First-principles data

At the HSE06 level, O on As's site next to Te on As's site in zinc-blende GaAs (F-43m) (charge +1, spin 1/2, about C1 symmetry, nucleus: As with 4 Ga at 2.44 to 2.46 Å, 2.46 Å from the atom with the most spin) (remark: this charge is never the stable one; the isotropic part lacks core polarization; in a test radical the isotropic part was over 25% off the all-electron value) shows a principal ⁷⁵As hyperfine value (smallest in size) of 67.4 MHz, a principal ⁷⁵As hyperfine value (middle in size) of 71.7 MHz and a principal ⁷⁵As hyperfine value (largest in size) of 114 MHz.
According to optB88-vdW//rev-vdW-DF2, SiF4(ads) → SiF3(ads) + F(ads) on tetragonal WSi2(112) (Si termination, F precoverage 9.6 nm⁻²) (in-plane cell area 1.24 nm²) (remark: the same calculation in rev-vdW-DF2 missed its lab check on clean surfaces' barriers; the surface itself rearranges; may include a further rebuilding of the surface) has an activation barrier from the adsorbed reactant of 2.24 eV, an energy of the transition state relative to the gas-phase reactant of 1.81 eV and an energy of the transition state less that on the clean surface, both relative to the gas of 1.20 eV.
According to HSE06-D3(BJ) on r2SCAN+rVV10 geometries, a bilayer of PtSSe (S-Pt-Se from the bottom) in AbC BaC stacking (anion positions in capital letters, lowest atomic plane first) (remark: not checked against measurements; sensitive to the layer spacing, which this method didn't relax) has an energy relative to AbC AcB stacking of -14.36 meV per unit cell.
At the rev-vdW-DF2 level, the reaction Ni(CH2CHCH2)(Cp)* → Ni(cyclo[CCHCHCHCH])(CH2CHCH2)* + H* on Si-terminated NiSi2(111) precovered with 2.6 N(CH3)2 per nm² (in-plane cell area 1.15 nm²) shows a C-H distance in the transition state (breaking bond) of 1.53 Å, a magnitude of the transition state's imaginary frequency (rigid slab) of 1181 cm-1, a net Bader charge on the adsorbate in the transition state of -1.43 e and a zero-point correction to the forward barrier of -0.20 eV.
According to r2SCAN, W in the symmetric tilt Σ3(111)/[1-10] GB of fcc Ir (preferred segregation site, areal solute density 1/0.77 nm⁻²) has a shortest W-Ir distance from the solute of 2.70 Å, a Bader charge of the W solute of 1.37 e and a Voronoi volume of the W solute of 14.0 Å³.
At the BEEF-vdW on rev-vdW-DF2 geometries level, an ordered monolayer of the carboxylic acid C13H10O2 (R-COOH → RCOO* + ½ H2, R = biphenyl-4-yl) on bare Al(111) (4.15 molecules per nm², 2 per cell) (remark: this kind of calculation missed its lab check; such changes were mostly too negative; a thicker slab binds a little more weakly) shows a change in work function on coating of -1.40 eV.
According to LAK ΔSCF on r2SCAN geometries, a Ga atom (with a share of the trapped electrons; neighbours O at 1.87, 1.97 and 2.02 Å; nearest metal Ga at 2.54 Å; 1.38 Å from the defect) at an O vacancy holding one H (charge -1; as H on metal; the missing O was bonded to 2 Ga and 1 Zn; nearest metals Ga at 1.4 Å, Ga at 1.8 Å, Zn at 2.8 Å, Ga at 3.2 Å and Ga at 3.3 Å) in amorphous oxide of Ga and Zn in the atomic ratio 5:1 (remark: not checked against measurements; a learned potential made the glass; metals trap two of the electrons; without the cell's charged background, about 0.2 eV higher per unit of positive charge) has a core-level Ga 2p binding-energy shift (relative to its element's mean in the defect-free film) of -0.20 eV.
According to r2SCAN+rVV10 on rescaled rev-vdW-DF2 geometries, atomic Si on the Al-terminated Al3Ti(110) surface (1.4 Si atoms/nm², most stable site) (remark: the same calculation in rev-vdW-DF2 missed its lab check on pure metals; metastable, as a structure with a displaced host atom lies lower) has an adsorption energy (Si taken from solid Si, negative if exothermic) of -0.01 eV.
According to PBEsol on rescaled r2SCAN geometries, interstitial O in Mo2C (Pbcn) (under 1 bar of O2, if no compound forms) (remark: not checked against measurements; the lowest interstitial has a host atom off its site, which may take a high barrier to reach; in the undisturbed crystal it would dissolve less, bind to vacancies more strongly and perhaps move faster) has a log10 of the solubility in O atoms per host atom (400 °C) of -2.5 and a log10 of the solubility in O atoms per host atom (800 °C) of -3.3.
At the rev-vdW-DF2 with HSE06 band edges level, a Gd-on-B substitution in BN (boron nitride) (F-43m, No. 216) (μ_i = μ_i(pure element) for every species) (remark: not converged with the cell's size; the guest's 4f shell is frozen; not checked against measurements) shows a formation energy with Fermi level in mid gap of 10.81 eV and a most stable charge with Fermi level in mid gap of 0.00 e.
According to PBEsol on rescaled r2SCAN geometries, interstitial P in TaN (tantalum mononitride) (P-62m, No. 189) (energetically most favorable site, gaseous P2 as the P reservoir) (remark: not checked against measurements; the small cell strains the interstitial, raising its energy) has a solution energy (without zero-point energy) of 3.55 eV and a solution energy (with zero-point energy from r2SCAN) of 3.62 eV.
According to rev-vdW-DF2, CH3C(CH2)OH adsorbed on Al-terminated NiAl(100) (remark: this method missed its lab check) has an adsorption energy (negative if bound) of -2.29 eV and a formation energy (against CH4(g), H2O(g) and H2(g)) of 1.05 eV.
According to r2SCAN, an In atom (bonded to 6 O; to 5 O without the defect; 3.78 Å from the defect) at interstitial H (charge -1; as H on metal; nearest metals Zn at 1.6 Å, Ga at 1.8 Å, Ga at 2.6 Å, Ga at 3.2 Å and In at 3.2 Å) in amorphous In-Ga-Zn-O (In:Ga:Zn = 1:2:1) (remark: not checked against measurements; a learned potential made the glass; usually not the lowest form at this charge; includes a lasting rearrangement of the glass; without the cell's charged background, about 0.2 eV higher per unit of positive charge; with the core hole its sign may differ) has an initial-state In 1s binding-energy shift (relative to its element's mean in the defect-free film) of -0.40 eV and an initial-state In 1s binding-energy shift (relative to the same atom without the defect) of -0.20 eV.
According to HSE06, an O atom (bonded to 2 Ga at 1.85 to 1.89 Å and 1 Zn at 2.05 Å; 4.7 Å from the defect's centre; 1.0 Å into the amorphous InGa3Zn2O8 from the interface) at N on O's site with added H (charge 0; 1.0 Å into the amorphous InGa3Zn2O8 from the interface) in a stack of amorphous Al2O3/amorphous InGa3Zn2O8 heterostructure (remark: one small model of the interface) has an intrinsic-atomic-orbital (IAO) charge of O (ground state) of -0.92 e.
At the HISS + one-dimensional multiphonon theory with HSE06 coupling level, a Sb-on-Ga substitution in beta-gallia (C2/m, No. 12) (6-coordinate Ga site, mean Ga–O bond length 2.00 Å, spin-only moments 0 μB (charge +2) and 1 μB (charge +1)) (remark: one charge is never the lowest (negative U); from an extrapolated curve; near or past the s-wave limit, so it only shows fast capture; such values missed their lab check badly, and real capture can be far faster) shows a direct multiphonon capture cross-section at 300 K (electron capture at charge +2) of 1.1e-12 cm².
According to RPBE, Ni substituting for Si at the coincidence interface of tetragonal WSi2(110) with Ti-terminated TiN(111) (one solute atom per 0.71 nm², matched at 4:9 surface cells, rotated by 0.2°, TiN strained by 1.2% and 0.4%) (remark: not checked against measurements; an idealized interface, with no sites tried inside the TiN) has a segregation energy from a substitutional site in bulk WSi2 (negative if bound) (most stable site) of -0.33 eV.
According to r2SCAN on r2SCAN+rVV10 geometries, an I atom (bonded to Ta; one of 5 alike) of intact adsorbed TaI5 on α-cristobalite SiO2(101) surface with 4.9 single silanol groups per nm² (adsorbate coverage of 0.61 per nm²) has a Bader charge of I (ground state) of -0.33 e, a Bader charge of I (with the core hole, counting its charge) of 0.15 e, an adsorbate's gain of Bader electrons with the core hole (which overstates the charge transfer) of 0.09 and a range of the initial-state I 3d5/2 shifts over the like atoms (highest less lowest) of 0.53 eV.
At the ωB97M-V//r2SCAN+rVV10 level, the reaction SiH2Cl* + H* → SiH2* + HCl(g) (elimination from an adsorbed fragment; the group's Cl leaves with the other site's H, and its Si atom bonds to that site) at an atom of a step's edge and a top atom bonded to it (Si-SiH2Cl and C-H) on bilayer-stepped 4H-SiC(000-1), otherwise H-saturated (A = 2.62 nm² per surface cell) (remark: not checked against measurements) shows an activation barrier of 3.01 eV, a reverse barrier (from the adsorbed products) of 0.20 eV and an overall barrier (largest rise from any state to a later one, desorption included) of 3.08 eV.
At the r2SCAN + T-matrix and Boltzmann transport level, interstitial Fe in MgO (magnesia) (+3 charge state with 5 unpaired e⁻, excluding scattering by free carriers) (remark: this method missed its lab check on dopants that give free carriers; the defect's scattering is probably a little low; leaves out scattering by the defect's spin or reorientation) shows a threshold defect concentration (lowering the lattice thermal conductivity at 300 K by 10%) of 9.1e+18 cm⁻³ and a threshold defect concentration (lowering the lattice thermal conductivity at 300 K by 50%) of 1.3e+20 cm⁻³.
According to HSE06, a Sn vacancy in rutile stannic oxide (P42/mnm, No. 136) (total magnetization (μB): 0 for q = 0, 1 for q = -1, metastable minimum for q = 0) (remark: the same atoms are lower as another defect; one vibration describes it poorly; such barriers missed their lab check, and real ones can be far lower) has a classical capture barrier from the configuration-coordinate curves (electron capture at charge 0) of 0.67 eV.
At the RPBE on r2SCAN geometries level, Ta migration by the interstitial mechanism in ZrC (Fm-3m) (remark: not checked against measurements) shows a migration barrier (in all three dimensions) of 1.60 eV and a solution energy at the highest saddle (against bulk Ta) of 9.86 eV.
According to r2SCAN+rVV10, the reaction Si-O + NH3 → Si-NH2 + H-O of one molecule with one Si-O bond in Zn2SiO4 in the amorphous state (at one 1.63 Å bond chosen for a low-energy saddle point, where the Si under attack has 4 O neighbours and the leaving O has 1 Si and 2 Zn, its other bonds lying at 112° and 141° to this one) (remark: barely checked against measurements; a learned potential made the glass; other bonds change too; probably about 0.2 eV too low, to judge by coupled cluster on molecules; the search is unsure in glasses with a metal; the attacked bond doesn't fully break; includes a lasting rearrangement of the glass) has a transition-state energy (relative to the free gas and the empty glass) of 0.56 eV.
According to rev-vdW-DF2, splitting of AlH(N(CH3)2)* into AlH* and N(CH3)2* on the Al/Ru termination of RuAl(110) (remark: this method missed its lab check) has an activation barrier from the adsorbed reactant of 0.99 eV.
According to binary-encounter-Bethe (BEB) theory on G0W0 levels//ωB97X-D3(BJ), gaseous WOF (name: fluorooxotungsten) (remark: not checked against measurements) has a peak total electron-impact ionization cross section of 7.85 Å² and an electron energy at the peak of the ionization cross section of 87 eV.